Computed values

rev-vdW-DF2 gives the cleavage of one Br atom from adsorbed SiBr2I to form SiBrI* and Br* on the Sc/Si termination of ScSi(010) (axes chosen so that c < a < b) (remark: not checked against measurements) an energy change of the surface reaction, each species adsorbed on its own of -0.99 eV.

RPBE predicts that Al GB diffusion in bcc Mo (along the Σ3(112)[1-10] STGB) (remark: the same calculation in r2SCAN missed its lab check) has an energy difference between substitutional Al and the most stable state of Al there of 0.00 eV and a substitutional aluminum–molybdenum vacancy pair energy relative to the most stable aluminum state there of 2.35 eV.

r2SCAN molecular dynamics predicts that the recoil ejection of F from the surface of (100) surface of TiN, initially bare, where 2.8 N per nm² are each replaced by 3 F (single recoil event of 7.93 eV, F knocked outward at 0° to the surface normal, starting 2.13 Å below the highest atom, 4 F-Ti bonds to the substrate, 0.71 nm² supercell at 0 K) (remark: the fragment may still share charge with the slab where its flight was stopped) has a local magnetic moment in the atomic spheres of the F at 54.36 fs of 0.00 μ_B and a local magnetic moment in the atomic spheres of the F at 65.52 fs of 0.34 μ_B.

r2SCAN ΔSCF on r2SCAN+rVV10 geometries gives a Cl atom (bonded to 2 Al of the surface) of the adsorbed product of the step TiCl4 → TiCl3* + Cl* on bare, unpassivated (10-10) AlN (coverage 1.08 × 10¹⁴ cm⁻²) (remark: its lab check passed, but had no case like this; the product may have lower forms) a Cl 2p3/2 BE (vs. E_vac of the adsorbate-free surface, one-point calibration to experiment) of 203.59 eV.

r2SCAN meta-GGA predicts that an O atom (bonded to 2 In and 1 Ga; 2.50 Å from the defect) at interstitial H (charge -1; as a hydroxyl; nearest metals In at 2.5 Å, Ga at 2.7 Å, In at 2.8 Å, In at 2.8 Å and In at 3.1 Å) in amorphous In-Ga oxide (In:Ga = 3:1) (remark: not checked against measurements; a learned potential made the glass; metals trap two of the electrons, and in HSE06 such forms are almost never as stable as charge +1; without the cell's charged background, about 0.2 eV higher per unit of positive charge; with the core hole its sign may differ) has an O 1s binding energy shift in the initial-state approximation, relative to the O mean in the pristine film of -0.09 eV and an initial-state O 1s core-level binding energy shift relative to the same atom in the defect-free structure of 0.04 eV.

r2SCAN+rVV10 gives a rearranged form of bare C54-TiSi2(001), after adsorbing 5.1 I per nm² (1.57 nm² cell) (remark: a rebuilt layer, which a real surface needn't reach) a mean net atomic charge (Bader) of added I with 1 Ti neighbors of -0.46 e and a mean length of the I-Ti bonds formed by added I with Ti coordination number 1 of 2.621 Å.

rev-vdW-DF2 predicts that the band of the Hf-O stretch of OH bonded to Hf (mixed with the bend of OH bonded to Hf; the higher in wavenumber of 2 such; one mode per cell) at the reacting site before the step Hf-O-H* + ZrCl4 → Hf-O-ZrCl3* + HCl (earlier: HfCl4 binds at O-H and loses Cl as HCl, then H2O replaces the grafted group's Cl with OH, releasing HCl (three times)) on α-cristobalite SiO2(101) with 4.9 single silanols per nm² (1.6 nm² cell) (remark: such values missed their lab check in r2SCAN+rVV10; less sure, as it couples to atoms that were held) has a harmonic frequency ω of 609 1/cm.

r2SCAN meta-GGA predicts that Si on Hf's site next to Y on Hf's site in HfSiO4 (I41/amd) (charge -1) has a Bader partial charge q on one oxygen atom lying 3.0 Å from the defect center of -1.51 e, a Bader partial charge q on one oxygen atom lying 3.1 Å from the defect center of -1.54 e, an avg. Bader charge (2 O sites, 3.2 Å from defect center) of -1.50 e, a Bader partial charge q on one oxygen atom lying 3.8 Å from the defect center of -1.50 e, an avg. Bader charge (2 O sites, 3.9 Å from defect center) of -1.47 e and a Bader partial charge q on one oxygen atom lying 4.1 Å from the defect center of -1.48 e.

r2SCAN meta-GGA gives a V_N–F complex near the SiO2/polar GaN interface (5.9 Å inside GaN from interface 2, SiO2/GaN on the (000-1) N face) (remark: one site in one model; a metastable level in HSE06; the same calculation in HSE06 missed its lab check) a thermodynamic charge-state transition energy (+2/+1) from the valence band top of GaN of 2.33 eV and a thermodynamic charge-state transition energy (+1/0) from the valence band top of GaN of 1.88 eV.

transition-state theory on rev-vdW-DF2 gives a single P adatom on bare tetragonal W2N(001), of the β-Mo2N type (remark: the same calculation in r2SCAN+rVV10 missed its lab check on barriers; the surface is metastable, as it has a lower form) a Γ_hop per path in the easiest direction at 25 °C of 2.1e-24 s⁻¹, a Γ_hop per path in the easiest direction at 100 °C of 5.1e-17 s⁻¹, a Γ_hop per path in the easiest direction at 250 °C of 1.3e-08 s⁻¹ and a Γ_hop per path in the easiest direction at 400 °C of 0.00058 s⁻¹.

DD-r2SCAN gives the (Ge_Ga–Mn_Ga) defect complex in wurtzite gallium(III) nitride (No. 186) (overall spin moment 4 μB when the defect charge is +1, 5 μB when it is 0) (remark: from an extrapolated curve; such barriers missed their lab check, and real ones can be far lower) an Eb,p (classical, CC diagram, q = 0 before capture) of 0.24 eV.

r2SCAN meta-GGA gives extra O atom at an interstitial site near the amorphous Al2O3/amorphous In3GaZn2O8 interface (6.2 Å deep in amorphous In3GaZn2O8 measured from interface 2, +2 state with 1 In and 2 O neighbours, -2 state with 2 In and 1 Zn neighbours) (remark: one site in one model; one charge is only metastable; the glass itself may hold the carrier; not converged with the cell's size; the same calculation in HSE06 missed its lab check) an ε(+2/+1) − E_VBM, a-In3GaZn2O8 of -0.04 eV.

rev-vdW-DF2 predicts that Al-terminated Ni2Al3(10-11) with an adlayer of NO (supercell area of 1.21 nm²) (remark: at best metastable in rev-vdW-DF2; lies above a mixture of thinner and denser layers in rev-vdW-DF2) has a work function at a coverage of 8.3 per nm² of 5.45 eV and a q_Bader per adsorbate (average, 8.3 nm⁻²) of -2.46 e.

HSE06 hybrid DFT predicts that the (F_O–Ga_Mg) defect complex in rock-salt magnesia (charge +1, spin 1/2, about C4v symmetry, nucleus: O with 1 Ga at 1.94 Å and 5 Mg at 2.15 Å, 1.94 Å from the atom with the most spin) (remark: this charge is never the stable one) has a ¹⁷O principal hyperfine coupling constant (smallest in magnitude) of -25.6 MHz, an oxygen-17 hyperfine interaction tensor eigenvalue with the middle absolute value of -25.6 MHz, a largest-magnitude principal value of the ¹⁷O hyperfine tensor of -36.9 MHz and a core-polarization contribution to the ¹⁷O isotropic hyperfine coupling constant of 2.15 MHz.

RPBE gives zirconium at the coincidence-lattice interface of rhodium (111) with the tantalum-terminated (0001) face of WC-type TaN (area per solute 1.00 nm², supercell with 16:13 surface cells, rotation angle 13.9°, in-plane strains in TaN of 1.5% and 1.5%) (remark: the same calculation in r2SCAN missed its lab check; an idealized interface, with no sites tried inside the TaN; the conductor would break within itself first) a ΔW_sep per solute atom (Rice-Wang), solute on the Rh fracture surface, negative for embrittlement of -0.21 eV.

HSE06 on r2SCAN+rVV10 geometries predicts that Sc substituting for Zr at the 180° domain wall on (010) in ferroelectric orthorhombic (Pca2_1) ZrO2 (Pbca-type wall (tetragonal X2⁻ mode changes sign, polar layers in register), net charge -1, defect at fractional position (0, 0, 0) of the nonpolar parent, wall area 54 Å² per defect) (remark: not checked against measurements; uncorrected for its images' field, which can attract the wall) has a defect–domain-wall binding energy (positive = attractive) of 0.026 eV and an unsigned energy difference of the defect between the two domains of 0.001 eV.

LAK on r2SCAN geometries predicts that an In atom (bonded to 5 O; 3.88 Å from the defect) at an O vacancy (charge 0; the missing O was bonded to 1 In and 3 Zn; nearest metals Zn at 1.5 Å, Zn at 1.7 Å, Zn at 1.8 Å, In at 2.8 Å and In at 2.9 Å) in amorphous indium zinc oxide with an atomic In:Zn ratio of 1:2 (remark: such values missed their lab check, which had only other elements; a learned potential made the glass) has a ¹¹⁵In nuclear quadrupole coupling constant (C_Q) of 159 MHz.

r2SCAN meta-GGA gives one impact of a neutral 50 eV Ar atom on clean Ru(0001) surface (at normal incidence, lateral offsets 1.49 Å and 1.54 Å from two Ru atoms at the top, surface at 0 K, at F_max on the projectile) (remark: not checked against measurements; one trajectory, not a mean) a P.E. w.r.t. the resting slab and a non-interacting projectile of 21.23 eV.

r2SCAN meta-GGA predicts that the (100) surface plane of orthorhombic TiSi (titanium monosilicide) (No. 62) (FeB-type structure, axes b < c < a, 19.5 Å slab, relaxed in the 1×1 cell, cut between atomic planes 0.96 Å apart, with Ti outermost on both sides, for the outermost Ti atom) (remark: r2SCAN probably overstates the clean faces' magnetism) has a vertical shift from the bulk lattice site (positive towards the vacuum) of -0.35 Å, an in-plane shift Δr∥ from the bulk lattice site of 0.08 Å, a net Bader charge of 1.06 e and a closest Ti-Si contact of 2.452 Å.

PW6B95-D3(BJ)//ωB97X-D3(BJ) predicts that the gas-phase silylation MoOCl3 + SiH2Cl2 → MoO(SiHCl2)Cl2 + HCl (remark: not checked against measurements) has a H(products) − H(reactants) at 298 K of 58.1 kJ mol⁻¹.

rev-vdW-DF2 predicts that the CH3CH2OH* → CH3CHOH* + H* step on the (111) facet of Rh precovered with 1.3 hfac per nm² (1.57 nm² cell, hfac: hexafluoroacetylacetonate) (remark: this method missed its lab check on clean surfaces' barriers; any barrier to entering the layer is left out) has an Ea,app (from the gas-phase reactant) of -0.42 eV.

ωB97M-V/SMD//B3LYP-D4 gives the first transition state in the aqueous oxidation of the Ge-Si bond of GeH3-SiH3 (a cluster model of SiGe) by H2O2 with F⁻ (3 further explicit waters, etchant at 1 mol/L, its parts already together, multistep oxidation; at this point: Si-F forms) a WBI of the Ge–Si bond to the leaving group of 0.88, a partial charge on the central Ge from IAO population analysis of 0.09 e and a net atomic charge of the leaving Si from IAO population analysis of 0.59 e.

PBE0-D3(BJ)/SMD//B3LYP-D4 predicts that the aqueous cleavage of the Si-O bond of Si(OSiH3)2F-OSiH3 (a cluster model of SiO2) by H3PO4 with H3O⁺ (3 further explicit waters, etchant at 1 mol/L, its parts already together, associative path) (remark: this method missed its lab check) has a Gibbs energy change ΔG for forming the prereaction complex from the separated reactants at 25 °C of 28.6 kJ mol⁻¹, a ΔG‡(TS1) vs. separated reactants (Si–O formation, 25 °C) of 66.1 kJ mol⁻¹, a Gibbs free energy of the first intermediate (adduct) relative to the separated reactants at 25 °C of 54.3 kJ mol⁻¹, a Gibbs free energy of the second transition state (H transfer) relative to the separated reactants at 25 °C of 61.5 kJ mol⁻¹ and a G_rel of the 3rd TS (Si-O bond-breaking step, T = 25 °C, zero at isolated reactants) of 70.1 kJ mol⁻¹.

r2SCAN meta-GGA predicts that Pb at the coincidence interface of Cu(111) with N-terminated TiN(111) (substituting for Cu 0.8 Å from the interface plane, one solute atom per 0.66 nm², matched at 4:3 surface cells, rotated by 30°, TiN strained by -2.4% and -2.4%) (remark: not checked against measurements; an idealized interface, with no sites tried inside the TiN) has a solute segregation energy, referenced to a substitutional site in bulk Cu (negative values favour segregation) of 0.69 eV.

LAK on r2SCAN geometries gives a Ga atom (bonded to 4 O; 3.99 Å from the defect) at an O vacancy holding one H (charge +1; as H on metal; the missing O was bonded to 3 Ga; nearest metals Ga at 1.9 Å, Ga at 2.4 Å, Ga at 2.8 Å, Zn at 2.9 Å and Zn at 3.4 Å) in amorphous gallium zinc oxide with an atomic Ga:Zn ratio of 1:1 (remark: such values missed their lab check; a learned potential made the glass) a ⁷¹Ga quadrupole coupling constant (C_Q) of 15.0 MHz.

r2SCAN meta-GGA gives Na-doped CdTe (F-43m, 9.0×10²⁰ cm⁻³, 6.25% of Cd sites substituted) (periodic impurities in the neutral charge state, lattice vectors from r2SCAN+rVV10 before doping) (remark: not checked against measurements) a mean lattice strain Δa/a on cell relaxation of 0.184 %, a (Δa/a)/N_dopant of 2.04 Å^3 and a theoretical band gap change due to dopant-induced lattice strain alone of -0.018 eV.

RPBE at r2SCAN's lattice predicts that the (Al_Si–V_N) defect complex in beta-trisilicon tetranitride (charge -1, Cs symmetry, local vibrational mode: the 2nd highest of 2, mostly of atoms other than the defect's Al, in a phonon gap) (remark: its lab check passed, but had no case like this) has a harmonic frequency ω of 823 1/cm.

ωB97M-V/C-PCM//B3LYP-D4 gives Ge–O scission by OH⁻(aq) in the Ge(OH)3-OSiH3 cluster representing the oxide of SiGe (microsolvated with 1 extra H2O, 1 mol·L⁻¹ etchant, associative (via adduct)) (remark: this method missed its lab check; the change with temperature is unreliable; with so few waters the barrier may be far off) a per-bond log10 TST rate (rate in s⁻¹) for 1 M etchant at T = 80 °C of 9.1.

HSE06-D3(BJ)//r2SCAN+rVV10 with a ωB97M-V cluster correction gives the etch step (*Ge)(*Si)GeCl2 + H(g) → (*Si)GeHCl2 + *Ge• (H• breaking the Ge-Ge back bond; once the site has reacted with 1 Cl2) on Si0.5Ge0.5(100)-2×1 with one Cl saturating the dangling bond of each dimer atom (at a site with one Ge that starts bonded to Cl at 2.18, Cl at 2.27, Si at 2.44 and Ge at 2.52 Å, whose 2.52 Å bond breaks, 1.22 nm² cell) (remark: not checked against measurements; includes the strain of a crowded layer; one random arrangement of the alloy; other bonds change too) an E_rxn (product minus isolated reactants) of -1.92 eV.

B2GP-PLYP-D3(BJ)//ωB97X-D3(BJ) gives the gas-phase ion-pair formation e⁻ + WO2(NEt2)2 → WO2(NEt2)⁻ + NEt2⁺ (rearranged) + e⁻ (remark: not checked against measurements) a thermodynamic energy threshold E_thr at 0 K of 7.47 eV.

r2SCAN+rVV10 + harmonic transition-state theory on rescaled rev-vdW-DF2 geometries and vibrations gives diffusion of subsurface O toward the stepped Ir(211) surface (least tightly bound of 4 adsorbed O per cell (5.5 per nm²), returning to its most stable surface site from its most stable site up to 2.15 Å below, with the others kept on the surface) (remark: not checked against measurements; the highest saddle may be that of a move along the surface; rough, as the saddle is mainly a motion of other atoms; the saddle leads to a state with a displaced host atom) a log10 k (k in s⁻¹) at 200 °C of 12.8, a log10 k (k in s⁻¹) at 300 °C of 12.9 and a log10 k (k in s⁻¹) at 400 °C of 12.9.

HSE06 hybrid DFT gives Cr on In's site in bixbyite In2O3 (Ia-3) (charge +2, spin 1/2, on the In site with 6 O at a mean 2.19 Å, about C2 symmetry, nucleus: In with 5 O at 2.14 to 2.17 Å, 3.47 Å from the atom with the most spin, mean of 2 alike) (remark: the isotropic part lacks core polarization) a smallest-magnitude principal value of the ¹¹⁵In hyperfine tensor of 37.5 MHz, an A(¹¹⁵In) principal value (second largest in magnitude) of 38.3 MHz and a largest-magnitude principal value of the ¹¹⁵In hyperfine tensor of 41.5 MHz.